Calculated properties

We ran PET-OMat-S (machine-learned potential) on BiCoCu (space group F-43m) and found that its lowest optical phonon at the zone centre (negative if imaginary) is 122.8 cm⁻¹.
When AlPt₂Ti (space group P4/mmm) is calculated with EAM (force field) (remark: doubtful: it relaxed to a cell whose proportions differ from the given one's by over 8%), the volume is 15.6 Å³ per atom.
We ran r2SCAN+D3(BJ) on TaSe2 (space group Fmm2) and found that its density of states within about 0.2 eV of the Fermi level is 0.768 states/eV per atom and its mean Fermi velocity is 2.731 10⁵ m/s.
When AlBa₂GaH₂Sn₂ (space group P3m1) (uniaxial strain ∥ [0001]: +0.75%) is calculated with r2SCAN, the mean transverse strain is -0.112 %.
We ran r2SCAN on ClGdO₄Sb₂ (space group P4/mmm) and found that its elastic constant C33 is 100.2 GPa, its elastic constant C44 is 24.43 GPa, its largest spin moment on one atom is 6.745 μB, its Poisson's ratio (Hill average) is 0.276, its longitudinal speed of sound in a polycrystal is 4.670 km/s and its transverse speed of sound in a polycrystal is 2.597 km/s.
We ran r2SCAN-L on AlO₄W (space group Cmmm) and found that its density of states within about 0.2 eV of the Fermi level is 0.173 states/eV per atom.
When O₄S₃TeZr₄ (space group I4mm) is calculated with r2SCAN+D3(BJ), the hole mass (harmonic mean over directions) is 0.553 m_e and the median energy of the optical transitions is 5.151 eV.
We ran CHGNet 0.3.0 (machine-learned potential) on LaNi2TaO6 (space group R3) (remark: without LO-TO splitting) and found that its highest zone-center phonon is 654 cm⁻¹.
When Ti4Si3Ge (space group P2/m) (+3% uniaxial strain along [100]) is calculated with PBEsol, the density of states within about 0.2 eV of the Fermi level is 0.550 states/eV per atom, the energy relative to the unstrained cell is 4.641 meV/atom and the uniaxial stress, positive in tension is 3.217 GPa.
We ran r2SCAN+D3(BJ) on Ga4Al2P3As3 (space group Pm) and found that its hole mass (harmonic mean over directions) is 0.216 m_e.
When La₅PSb₄ (space group I4/mmm) is calculated with r2SCAN, the density of states within about 0.2 eV of the Fermi level is 0.071 states/eV per atom.
We ran EAM (force field) on CoNi₆PdPt₆ (space group Cm) and found that its shear modulus (Hill average) is 59.96 GPa, its Young's modulus (Hill average) is 163.5 GPa, its Poisson's ratio (Hill average) is 0.364, its longitudinal speed of sound in a polycrystal is 4.253 km/s, its transverse speed of sound in a polycrystal is 1.969 km/s and its elastic Debye temperature is 281.2 K.
When BaPt₄Sr₃Te₄ (space group C2/m) (uniaxial strain ∥ [010]: -0.5%) is calculated with HSE06, the energy relative to the unstrained cell is 0.332 meV/atom and the uniaxial stress, positive in tension is -0.710 GPa.
We ran r2SCAN on Ag₂BaMgNb₂O₈ (space group P-3) and found that its volume is 14.6 Å³ per atom.
We ran LDA on L12 Rh₃Ti (+3.6% equibiaxial strain in (110)) and found that its mean Fermi velocity is 3.637 10⁵ m/s.
When BiSe2 (space group C2/m) (+0.75% biaxial strain in the (001) plane) is calculated with GFN1-xTB (tight binding), the energy relative to the unstrained cell is 1.188 meV/atom and the mean in-plane stress, positive in tension is 1.065 GPa.